Simulation summary

compound & case & method & remark & result \\
\hline
F-terminated amorphous HfO2 (6.7 F nm⁻²) & O atom (bonded to H and C, and to Hf of the surface; donating an H bond to F) of intact adsorbed EtOH, adsorbed at a surface density of 0.84 × 10¹⁴ per cm² & r²SCAN ΔSCF on r²SCAN+rVV10 geometries & not checked against measurements; one small patch, and a learned potential made the glass; the surface is metastable, as it has a lower form; a bond of the surface opens & core-level O 1s binding-energy shift (relative to O bonded to H and C in gaseous EtOH) 0.48 eV; initial-state part of the O 1s shift (relative to O bonded to H and C in gaseous EtOH) 2.20 eV; final-state (screening) part of the O 1s shift (relative to O bonded to H and C in gaseous EtOH) -1.72 eV \\
amorphous In-Zn mixed oxide with a molar In-to-Zn ratio of 1:1 & O atom (of a hydroxyl; neighbours Zn at 2.01 Å (which has 3 O), In at 2.17 Å (5 O); H at 1.001 Å; 1.0 Å from the defect) at an O vacancy holding two H (charge +2; as one H on metal and a hydroxyl; the missing O was bonded to 3 In and 1 Zn; nearest metals Zn at 1.8 Å, In at 2.2 Å, In at 2.3 Å, In at 2.8 Å and In at 3.0 Å) & HSE06 ΔSCF on r²SCAN geometries & a learned potential made the glass; without the cell's charged background, about 0.2 eV higher per unit of positive charge & core-level O 1s binding-energy shift (relative to its element's mean in the defect-free film) 1.42 eV \\
amorphous In-Ga mixed oxide with a molar In-to-Ga ratio of 1:1 & O atom (neighbours Ga at 1.89 Å (which has 4 O), In at 2.09 Å (5 O), In at 2.22 Å (5 O), In at 2.30 Å (5 O); 2.52 Å from the defect) at an O vacancy holding one H (charge -1; as H on metal; the missing O was bonded to 1 In and 2 Ga; nearest metals Ga at 1.6 Å, Ga at 1.6 Å, In at 2.3 Å, In at 3.4 Å and Ga at 3.6 Å) & HSE06 ΔSCF on r²SCAN geometries & not checked against measurements; a learned potential made the glass; metals trap two of the electrons, and in HSE06 such forms are almost never as stable as charge +1; without the cell's charged background, about 0.2 eV higher per unit of positive charge & core-level O 1s binding-energy shift (relative to its element's mean in the defect-free film) 0.20 eV \\
cubic In2O3 & Zr-F pair (Zr(In)–F(i)), charge 0, on the In site with 6 O at 2.13 to 2.23 Å, atom: O with 1 Zr at 2.07 Å, 3 In at 2.08 to 2.61 Å and 1 F at 2.39 Å, 2.1 Å from the defect & r²SCAN ΔSCF & such values missed their lab check & core-level O 1s binding-energy shift (relative to the perfect crystal) -0.40 eV; initial-state part of the O 1s shift (relative to the perfect crystal) -0.54 eV; final-state (screening) part of the O 1s shift (relative to the perfect crystal) 0.14 eV \\
amorphous Ga-Zn mixed oxide with a molar Ga-to-Zn ratio of 1:1 & O atom (neighbours Ga at 1.91 Å (which has 4 O), Zn at 1.96 Å (3 O), Zn at 2.07 Å (4 O), Zn at 2.14 Å (4 O); 3.06 Å from the defect) at an O vacancy with one H 2.2 Å away (charge -1; as H on metal; the missing O was bonded to 1 Ga and 3 Zn; the metals nearest to the vacant site are Ga at 1.5 Å, Zn at 1.7 Å, Zn at 1.8 Å, Zn at 2.0 Å and Ga at 3.3 Å) & LAK ΔSCF on r²SCAN geometries & not checked against measurements; a learned potential made the glass; metals trap two of the electrons; without the cell's charged background, about 0.2 eV higher per unit of positive charge & core-level O 1s binding-energy shift (relative to its element's mean in the defect-free film) 0.35 eV \\
HfO2/SiO2 on strained Si0.75Ge0.25(001) lattice-matched in plane to Si & O atom (bonded to 2 Si at 1.65 to 1.66 Å with an angle of 144°; 5.8 Å from the defect's centre; 0.1 Å into the Si0.75Ge0.25 from the Si0.75Ge0.25/SiO2 interface at the channel's upper face) at interstitial H (charge 0; spin moment 1 μB; 1.4 Å into the amorphous SiO2 from the Si0.75Ge0.25/SiO2 interface at the channel's upper face) in a stack & HSE06 ΔSCF & atoms' shifts narrowly missed their lab check; one small model of the interface; the alloy is an ordered stand-in; the mean of any spin-split line & core-level O 1s binding-energy shift (relative to the same atom without the defect) -0.01 eV \\
amorphous InGaZnO_x (In/Ga/Zn molar ratio 4/1/1) & O atom (neighbours In at 2.09 Å (which has 6 O), In at 2.13 Å (6 O), In at 2.13 Å (6 O); 2.45 Å from the defect) at an O vacancy holding one H (charge -1; as H on metal; the missing O was bonded to 4 In; nearest metals In at 1.6 Å, In at 2.0 Å, In at 2.3 Å, In at 2.7 Å and In at 3.8 Å) & LAK ΔSCF on r²SCAN geometries & not checked against measurements; a learned potential made the glass; it may ionize in a larger cell; metals trap two of the electrons, and in HSE06 such forms are almost never as stable as charge +1; without the cell's charged background, about 0.2 eV higher per unit of positive charge & core-level O 1s binding-energy shift (relative to its element's mean in the defect-free film) -0.82 eV \\
amorphous In-Ga mixed oxide with a molar In-to-Ga ratio of 2:1 & O atom (of those within 4 Å) whose 1s level changes most at an O vacancy (charge 0) & HSE06 ΔSCF on r²SCAN geometries & not checked against measurements; a learned potential made the glass; some sites may ionize in a larger cell; some sites aren't minima in HSE06; some sites include a lasting rearrangement of the glass & core-level O 1s binding-energy shift (relative to its element's mean in the defect-free film, mean over the 8 sites where it's bonded to 3 In and 1 Ga) 0.18 eV; core-level O 1s binding-energy shift (relative to its element's mean in the defect-free film, mean over the 3 sites where it's bonded to 4 In) 0.00 eV; core-level O 1s binding-energy shift (relative to its element's mean in the defect-free film, mean over the 5 sites where it's bonded to 1 In and 2 Ga) 0.29 eV \\